DFT results

With a learned potential, harmonic, on a structure that the potential relaxed and DFT didn't, we obtain for PbLuInS4 [Pnma] (element: Pb) an ω_max(Γ) (MLIP, no LO-TO splitting) of 359 1/cm, a lowest cell-doubling zone-boundary phonon frequency (MLIP, imaginary modes shown as negative) of 22 1/cm, a maximum phonon frequency (machine-learning potential) of 359 1/cm, an average phonon frequency from a machine-learning interatomic potential of 172 1/cm, a MLIP ratio of the top to the bottom of the first phonon gap (1 if gapless) of 1 and a ZPE (MLIP) of 31.9 meV per atom.